crystal & space group & functional & enthalpy of formation [eV/atom] \\
\hline
NSiTi2 & R3m, no. 160 & SevenNet-l3i5 (machine-learned potential) & -1.2 \\
ordered HgS0.5Se0.5 & I-42d, no. 122 & LDA & -0.3 \\